DFT results

Task: estimate the r2SCAN result for diffusion of interstitial silver in hafnium dioxide (HfO2) (Pca21) (path: the lowest for long-range travel along one line, charge 0) (remark: a rival form or path lies close; the supercell may bias an open shell's anisotropy; not checked against measurements).
Answer: lowest eigenvalue of the saddle-point elastic dipole tensor relative to the orientation-averaged ground state (positive for lattice expansion) -4.4 eV, middle eigenvalue of ΔP = P_saddle − ⟨P_ground state⟩, with ⟨ ⟩ the average over orientations (positive for lattice expansion) 8.1 eV and ΔP_max, largest principal elastic dipole of the transition state after subtracting the orientation-averaged ground-state dipole (positive for dilatation of the crystal) 8.7 eV

Q: What does LDA give for La/Al co-doped Hf0.5Zr0.5O2 (3.12/3.12 cat.%, antipolar o-phase, Pbca) with 1.56% of its O sites vacant for charge balance (relaxed lattice parameters and positions (zero stress), one Hf15Zr15LaAlO63 SQS, no configurational averaging) (remark: not checked against measurements)?
A: The shortest lattice parameter of the pseudocubic cell is 4.967 Å, the second-longest pseudocubic lattice parameter is 5.024 Å and the long-axis lattice parameter of the pseudocubic cell is 5.187 Å.

Q: What does HSE06 give for O substituting for Se in an isolated 2H-WSe2 monolayer biaxially stretched by 4% (remark: such sites, shapes and spins missed their lab check)?
A: The net spin polarization N_↑ − N_↓ in the 0 charge state is 0.0 μB, the nearest-neighbor O–W distance in charge state 0 is 2.08 Å and the Bader (QTAIM) charge of the O atom, q = 0 is -1.17 e.

Task: estimate the r2SCAN-D4//ωB97X-D3(BJ) result for the gas-phase dissociative ionization e⁻ + Ga(allyl)Me → Ga(allyl)⁺ + CH3 + 2 e⁻ (remark: not checked against measurements).
Answer: thermochemical threshold at 0 K 8.41 eV

Q: What does r2SCAN with a full core hole give for an O atom (neighbours Ga at 1.84 Å (which has 4 O), Zn at 1.94 Å (4 O), In at 2.08 Å (5 O); 3.29 Å from the defect) at an O vacancy (charge 0; the missing O was bonded to 1 In, 1 Ga and 1 Zn; nearest metals Zn at 1.6 Å, Ga at 1.8 Å, In at 2.5 Å, Zn at 2.6 Å and In at 3.1 Å) in low-density a-InGaZnO4 model with ρ = 5.24 g·cm⁻³ (broadening width 1 eV, energies corrected to reproduce the experimental peak in ZnO) (remark: not checked against measurements; a learned potential made the glass)?
A: The O K-edge absorption cross section at the 1st of 3 peaks is 0.66 Mb, the O K-edge absorption cross section at the 2nd of 3 peaks is 1.35 Mb and the peak absorption cross section σ_peak at the oxygen K edge (3rd peak out of 3) is 0.43 Mb.

Task: estimate the CCSD(T)//ωB97X-D3(BJ) result for the vapor-phase elimination of atomic H from AlHCl2 to give AlCl2 (remark: not checked against measurements).
Answer: dissociation energy at 0 K 3.59 eV

Q: What does ωB97M-V/SMD//B3LYP-D4 with no outer waters give for the aqueous conversion of [In(C8H5O4)(OH)(H2O)4]⁺ (octahedral, singlet, ligand bound by 1 carboxyl O, protonated at carboxyl O) to [In(C8H4O4)(H2O)5]⁺ (pentagonal bipyramidal, singlet, ligand bound by 2 carboxyl O) (balanced by liquid water; ligand, in any protonation state: phthalate) (remark: not checked against measurements)?
A: The standard Gibbs energy change (ΔG°, 25 °C) is 4.1 kJ mol⁻¹.

Task: estimate the r2SCAN result for the Sr_Al defect in alpha-aluminium oxide (R-3c) (q = -1, with off-site relaxation of the strontium atom).
Answer: Sr off-site displacement Δr 0.50 Å

Task: estimate the ωB97X-D3(BJ) result for gaseous IrCl(PF3) (name: chloro(trifluorophosphine)iridium).
Answer: distance between the iridium and chlorine atoms 2.286 Å, distance between the iridium and phosphorus atoms 2.160 Å and θ(Cl–Ir–P) 178 deg

Task: estimate the binary-encounter-Bethe (BEB) theory on Hartree-Fock orbitals with an ωB97M-V threshold result for gaseous Ni(OAc) (name: (acetato)nickel) (remark: not checked against measurements; Hartree-Fock's electronic state may differ from DFT's).
Answer: total electron-impact ionization cross section at 70 eV 9.83 Å², total electron-impact ionization cross section at 100 eV 10.3 Å², total electron-impact ionization cross section at 200 eV 9.23 Å², total electron-impact ionization cross section at 500 eV 6.13 Å² and total electron-impact ionization cross section at 1000 eV 3.93 Å²

Task: estimate the r2SCAN+rVV10 result for the reaction SiMe2(NMe2)2 → SiC6H18N2(H)* (in which the surface's O-H bond parts, with what it took from the surface in brackets; SiMe2(NMe2)2 = bis(dimethylamino)dimethylsilane) on disordered RuO2 layer on Ru(0001), with 3.8 OH per nm² (a model of ruthenium's native oxide) (1.57 nm² cell) (remark: one patch of a glass that a learned potential made).
Answer: product-state length of the newly formed N–H bond 1.05 Å

Q: What does r2SCAN give for interstitial H near SiO2-covered polar faces of GaN (interface 2: amorphous SiO2 on the (000-1) N-terminated face of GaN, site 3.6 Å into the SiO2, bonded to 1 O at q = +1, to 1 Ga at q = -1) (remark: one site in one model; shallow levels aren't counted)?
A: The stable charge state for E_F from E_V to E_C in GaN is 1 e.